Task: estimate the rev-vdW-DF2//r2SCAN+rVV10 result for the etch step (*Ge)2(*GeCl)SiCl + Cl(g) → (*Ge)(*GeCl)SiCl2 + *Ge• (Cl• breaking the Si-Ge back bond, from the Si side; Ge in place of three of the site's Si neighbours) on mono-Cl-terminated Si(100)-(2×1) (one Cl bonded to each dimer atom) (surface unit cell of 1.18 nm²) (remark: r2SCAN+rVV10 missed its lab check on barriers; its electronic state is in doubt; semilocal DFT tends to lower or remove radicals' barriers; the saddle covers only part of the step; the saddle may be that of another motion).
Answer: reverse activation barrier relative to an intermediate 0.40 eV

Q: What does transition-state theory on r2SCAN+rVV10 with rev-vdW-DF2's prefactor give for a single Y atom adsorbed on the bare Ta-terminated θ-TaN(0001) surface (remark: this method missed its lab check on barriers; the program warned about an electronic state; the slab's magnetism may be an artefact)?
A: The jump rate per path along the easiest diffusion direction at 25 °C is 1.5e+10 s⁻¹ and the jump rate per path along the easiest diffusion direction at 100 °C is 3.8e+10 s⁻¹.

Task: estimate the r²SCAN result for an O atom (bonded to 3 In and 1 Ga; 3.26 Å from the defect) at interstitial H (charge +1; as a hydroxyl; nearest metals In at 2.3 Å, In at 2.6 Å, In at 2.7 Å, In at 2.7 Å and Ga at 3.0 Å) in amorphous In-Ga oxide (In:Ga = 2:1) (remark: not checked against measurements; a learned potential made the glass; without the cell's charged background, about 0.2 eV higher per unit of positive charge; with the core hole its sign may differ).
Answer: initial-state ΔBE(O 1s) vs. the O mean in the defect-free film 0.11 eV and initial-state O 1s core-level binding energy shift relative to the same atom in the defect-free structure -0.20 eV

Q: What does r2SCAN-D4/SMD//B3LYP-D4 give for Si–O bond cleavage in Si(OH)2F-OSiH3 (a cluster model of SiO2) by H3PO4 in aqueous solution (1 further explicit water, etchant at 1 mol/L, associative path) (remark: this method missed its lab check)?
A: The Gibbs free energy of activation ΔG‡ at 25 °C for the greatest climb from the reactants or any previously reached minimum is 50.1 kJ mol⁻¹ and the log₁₀(k_TST/s⁻¹) per bond (25 °C, [etchant] = 1 M) is 4.0.

Q: What does r²SCAN give for the Al_Hf–Sr_Hf complex in baddeleyite-type HfO2 (global-minimum configuration found for each charge state) (remark: not checked against measurements)?
A: The lowest diagonal component of the elastic dipole tensor in its principal axes, for charge state -3 and a Fermi level at the valence band edge (positive if it swells the crystal) is 2.5 eV, the middle of the three eigenvalues of the elastic dipole P, charge state q = -3, Fermi level pinned at the VBM, P > 0 for expansion is 10.9 eV and the maximum principal elastic dipole, charge -3, EF − E_VBM = 0 (positive for expansion) is 28.8 eV.

Q: What does rev-vdW-DF2 give for atomic chlorine adsorbed on the Si-terminated (110) surface of Mo3Si with 17.7 preadsorbed fluorine atoms per nm² (1.35 nm² surface supercell) (remark: the surface itself rearranges; the layer rearranges into a higher form than its reference, and a lower one may exist)?
A: The adsorbate net charge from Bader charge analysis is -0.58 e, the change in work function due to adsorption is -0.19 eV and the highest adsorbate normal-mode frequency (harmonic approximation) is 237 cm⁻¹.

Task: estimate the PBEsol on r2SCAN geometries result for vacancy-assisted Cr migration in orthorhombic Ni2Si (Pnma, #62) (at a Ni lattice site with a paired Ni vacancy, cell axes ordered b < a < c) (remark: the same calculation in r2SCAN missed its lab check).
Answer: activation energy of diffusion at a fixed vacancy concentration 1.33 eV

Task: estimate the rev-vdW-DF2 result for the elementary step SiF3N(CH3)2* → N(CH3)2* + SiF3* over silicon-terminated ZrSi2(021) indexed with c < a < b (remark: not checked against measurements).
Answer: energy of reaction with all species adsorbed separately -1.18 eV

Q: What does r2SCAN with half a core hole give for an O atom (of a hydroxyl; neighbours Ga at 1.84 Å (which has 4 O), Ga at 1.92 Å (5 O); H at 0.993 Å; 0.99 Å from the defect) at interstitial H (charge +1; as a hydroxyl; nearest metals Ga at 2.3 Å, Ga at 2.4 Å, Ga at 2.6 Å, Ga at 3.3 Å and Ga at 3.3 Å) in amorphous Ga-Zn oxide (Ga:Zn = 2:1) (remark: such values missed their lab check; a learned potential made the glass)?
A: The O K-edge NEXAFS onset shift referenced to the same atom without the defect is 1.28 eV and the O K-edge absorption centroid shift relative to the same atom without the defect is 1.24 eV.

Task: estimate the r2SCAN+rVV10 result for a shorted capacitor of polar (Pca21) Hf0.5Zr0.5O2 (001) on Ti-ended TiN(111) and under Pd(111) (8 cation planes thick, ordered alloy, rock-salt TiN and fcc Pd strained to fit the film, abrupt single-domain model, polarization counted from cubic fluorite, polarized toward the top interface, planes counted from the interface that the polarization points away from) (remark: not checked against measurements; the top electrode is strained by up to 5.4%).
Answer: out-of-plane polar cation–anion displacement δz in cation plane 2 0.36 Å, out-of-plane polar cation–anion displacement δz in cation plane 3 0.37 Å, out-of-plane polar cation–anion displacement δz in cation plane 4 0.38 Å, out-of-plane polar cation–anion displacement δz in cation plane 5 0.38 Å, out-of-plane polar cation–anion displacement δz in cation plane 6 0.40 Å and out-of-plane polar cation–anion displacement δz in cation plane 7 0.42 Å

Task: estimate the RPBE//r2SCAN+rVV10 result for the etch step HBr(g) → Br (on 1 Al) + H (on 1 O), with the surface's O-Al and O-Al formed (HBr splitting its H-Br bond, starting over Al and O) on adsorbate-free α-Al2O3(0001) (surface unit cell of 1.37 nm²) (remark: not checked against measurements).
Answer: reaction energy ΔEr from the isolated reactants to the product -1.62 eV and E_product − E_reactants for the same dissociation (reactants separated, product the lowest in energy found and possibly bonded otherwise than written) -1.79 eV

Task: estimate the RPBE//rev-vdW-DF2 result for RuCl4 adsorbed on Al/Ru-terminated RuAl(110) (remark: the same calculation in rev-vdW-DF2 missed its lab check on binding energies).
Answer: harmonic Gibbs free energy of adsorption at 10 Pa and 200 °C -2.58 eV, harmonic Gibbs free energy of adsorption at 10 Pa and 300 °C -2.29 eV and harmonic Gibbs free energy of adsorption at 10 Pa and 400 °C -2.00 eV

Task: estimate the HSE result for an O vacancy near the interface of SiO2 on 4H-SiC(1-100) (1.3 Å into the amorphous SiO2 from interface 1, at a site bonded to 2 Si, Fermi level at the VBM of 4H-SiC, against O2 molecules) (remark: one site in one model; not checked against measurements).
Answer: defect formation energy E_f for q = 0 4.87 eV

Q: What does r2SCAN-D4//ωB97X-D3(BJ) give for gaseous Mo(cyclo[NSiH2NHSiH2])(N(CH3)2)3?
A: The singlet–triplet energy difference (triplet minus singlet) is 23.5 kJ mol⁻¹.

Q: What does r2SCAN+rVV10 give for the band of the bend of CH bonded to two C and Mo (mixed with the bend of CH bonded to two C and two Mo; C-C stretch of CH bonded to two C and Mo; the 4th highest in wavenumber of 6 such; one mode per cell) at the reacting site after the step aniline → NHPh* + H* (aniline dissociates at a bond to H) on Mo(110) (clean) (1.1 nm² supercell) (remark: the product may have lower forms)?
A: The relative weight of the specified vibration in the band is 41 %.

Task: estimate the DD-RSH-CAM result for Cl_i in rhombohedral LaAlO3 (R-3c, #167).
Answer: r_min(Cl–O), charge state q = +3 1.80 Å

Q: What does r²SCAN give for an P atom replacing Mo at the coincident-lattice interface between tetragonal MoSi2(110) and the (0001) face of Ru (most open Mo site substituted, 1 solute/1.24 nm², supercell of 7:19 surface cells, relative rotation 4.2°, strain in Ru 1.6% and 1.3%) (remark: not checked against measurements; an idealized interface, with no sites tried inside the Ru)?
A: The segregation energy from substitutional solution in the MoSi2 bulk (negative when the solute is bound) is -3.42 eV.

Task: estimate the r2SCAN on r2SCAN+rVV10 geometries result for a Cl atom (bonded to Si, and to Ru of the surface; one of 2 alike) of intact adsorbed SiMeCl3 on bare Ru(0001) (coverage 0.99 per nm²) (remark: at best metastable, as a reacted form is lower).
Answer: ground-state q_Bader(Cl) -0.73 e, q_Bader(Cl) with the core hole (hole charge included) -0.14 e and Bader electron gain ΔN of the adsorbate in response to core ionization (overestimates the transferred charge) 0.47

Task: estimate the r²SCAN result for Sn_Ta in body-centered cubic Ta (remark: the same calculation in PBEsol missed its lab check).
Answer: elastic dipole P, with Pij = P δij (positive for expansion of the host) 3.7 eV

Q: What does CCSD(T)//ωB97X-D3(BJ) give for the addition reaction CrO2Cl2 + NH3 → Cr(NH2O)(OH)Cl2 in the gas phase (remark: not checked against measurements; part of the path wasn't followed, so the barrier may be higher; its basis overbinds saddles with such heavy atoms, so the barrier is probably too low)?
A: The enthalpy change from the isolated reactants to the transition state of step 2 of 2 on the S = 1 surface at 298 K is 80.7 kJ mol⁻¹.

Q: What does HSE06 + transition-state theory with a kT/h prefactor give for a regular Si-O bond near the interface of amorphous HfO2 on amorphous SiO2 (1.3 Å into the amorphous SiO2 from interface 1, total charge 0, reaction: among the atoms of Si-O + NH3, a step that breaks Hf-O, Hf-O, Si-O, Si-N and N-H and forms Si-N and O-H) (remark: one path at one site in one model; a more direct path may be much lower; may include a change elsewhere in the stack; not checked against measurements)?
A: The log10 of the ZPE-corrected forward rate constant in s⁻¹ at 125 °C is -4.1, the log10 of the ZPE-corrected forward rate constant in s⁻¹ at 400 °C is 3.1, the log10 of the reverse-reaction rate per second with zero-point vibrational energy correction, 125 °C is 0.6 and the log10 of the reverse-reaction rate per second with zero-point vibrational energy correction, 400 °C is 5.8.

Q: What does RPBE//r2SCAN+rVV10 give for the reaction O-SiHCl2* + OH → O-SiCl2(OH)* + H (ligand's substitution by a radical; following O-H* + SiHCl3 → O-SiHCl2* + HCl; the grafted Si is bonded to one O of the surface) on α-cristobalite SiO2(101) with 4.9 single silanols per nm² (1.63 nm² cell) (remark: not checked against measurements)?
A: The reaction energy from separated reactants to separated products is -1.57 eV.

Q: What does GGA-PBEsol give for polar orthorhombic (Pca21) HfO2 with Ca on 3.12% of the cation sites and Nb on 6.25% of the cation sites (zero pressure, single Hf29Nb2CaO64 SQS realization, uniform (no nucleation or domain walls) switching through the tetragonal phase) (remark: the same calculation in r2SCAN+rVV10 missed its lab check; real films switch at far lower fields)?
A: The intrinsic Ec from the steepest slope of the path (forward) is 16.3 MV/cm and the intrinsic switching field from the maximum slope of the energy path, backward is 16.0 MV/cm.

Task: estimate the rev-vdW-DF2//r2SCAN+rVV10 result for the ligand transfer F* + SiBr4 → Br* + SiFBr3, which hands Br to a top Mg atom (originally bonded to 5 F) on MgF2 surface with (110) orientation (surface unit cell of 1.58 nm²) (remark: not checked against measurements; the ligand ends on another atom).
Answer: energy of the separated products relative to the most strongly bound state found 0.83 eV

Task: estimate the r2SCAN+rVV10//rev-vdW-DF2 result for the reaction Rh(CH3C(O)CHC(CH2)O)(acac)2* → Rh(acac)2* + CH3C(O)CHC(CH2)O* on Rh(111) precovered with 23.5 B per nm² (1.57 nm² cell, acac: acetylacetonate) (remark: the same calculation in rev-vdW-DF2 missed its lab check on clean surfaces' barriers; the surface itself rearranges; the layer rearranges into a lower form than its reference; the layer has a lower arrangement that the search missed; the energy of spin polarization is rev-vdW-DF2's; counts from the reactant's rearranged layer; the search may have missed a lower arrangement of the layer; the slab's lower magnetic state isn't used).
Answer: barrier height from the adsorbed reactant to the transition state 0.56 eV

Task: estimate the r2SCAN+rVV10 result for Ca-Nb co-doped m-HfO2 (P21/c), 6.25 cat% Ca and 12.5 cat% Nb (zero stress, one Hf26Nb4Ca2O64 special quasirandom structure (SQS)).
Answer: ρ 9.275 g cm⁻³ and effective polar phonon frequency ω_eff 340 cm⁻¹

Task: estimate the r²SCAN result for migration of the Sn interstitial in tetragonal Ti2CN (I41/amd, #141) (ordered alloy).
Answer: QB(Sn, TS) from Bader charge analysis 1.23 e, magnetic moment of Sn at the transition state 0 μ_B, defect relaxation volume in the saddle-point configuration 32.5 Å3, d_min(Sn-N) at the TS 1.95 Å, d_min(Sn-C) at the TS 1.98 Å and d_min(Sn-Ti) at the TS 2.31 Å

Task: estimate the r2SCAN+rVV10 result for a surface Ir atom (bonded to O and 9 Ir, and to Sn of the adsorbate; 1.1 Å below the adsorbate-free surface's top heavy atom) beside intact adsorbed SnCl4 on Ir(111) slab with a p(2×2) array of O adatoms in threefold fcc positions (¼ monolayer) (adsorption density 0.98 nm⁻²) (remark: at best metastable, as a reacted form is lower).
Answer: bond distance R(Ir–O) 2.09 Å, min. Ir-Ir bond distance 2.61 Å, largest bond length d(Ir–Ir) 2.93 Å and Ir–Sn(ads) bond length 2.60 Å

Task: estimate the r2SCAN+rVV10//rev-vdW-DF2 result for Al(C2H5)2(CH3O) adsorbed on Al-terminated D023-ZrAl3(110) (remark: the same calculation in rev-vdW-DF2 missed its lab check; some starts fell apart, so it may be short-lived).
Answer: ΔE_ads (negative for stable adsorption) -2.27 eV and formation energy referenced to solid Al and gas-phase CH4, H2O and H2 1.42 eV

Q: What does r2SCAN with half a core hole give for an O atom (neighbours In at 2.05 Å (which has 5 O), In at 2.16 Å (5 O), In at 2.17 Å (6 O)) in amorphous phase of In-Ga-Zn-O with 2:3:1 cation stoichiometry (no defects, quench #8, broadening = 1 eV, energy calibrated to expt. ZnO peak) (remark: such values missed their lab check; a learned potential made the glass)?
A: The rising-edge energy at 0.25 Mb in the O K-edge absorption spectrum is 531.09 eV, the center of mass of the O K-edge XAS spectrum between 528 and 548 eV is 537.98 eV, the O K-edge XAS peak position (1st of 3 peaks) is 532.7 eV, the O K-edge XAS peak position (peak 2 of 3) is 538.3 eV and the O K-edge XANES peak position (peak 3 of 3) is 540.3 eV.

Q: What does r2SCAN+rVV10 give for the etch step *Ti + *Br → TiBr(g) (the Ti is an adatom, and takes Br from the terrace) on Ti(0001) with 0.8 Br per nm² on its terrace (1.19 nm² cell) (remark: r2SCAN+rVV10's magnetism here may be an artefact; the saddle may be that of another motion)?
A: The Ti-Br separation at the saddle point (bond formed in the reaction) is 3.91 Å, the Ti-Br distance at the transition state, a bond that the reaction breaks, shorter of two is 2.61 Å, the Ti-Br interatomic distance at the saddle point, longer of two bonds the reaction breaks is 3.28 Å and the lower bound for the TS imaginary mode (magnitude) is 43 cm⁻¹.

Task: estimate the PBEsol on r2SCAN geometries result for an Li atom occupying an Ti site in amorphous Ru50Ti50 (avg. over sites) (remark: not checked against measurements; a learned potential made the glass; only 1 site gave a value; sites were chosen for an easy hop of the host's atom).
Answer: binding energy with an adjacent titanium vacancy, positive when binding is favorable -0.08 eV and vacancy exchange barrier with a neighboring Ti vacancy 0.58 eV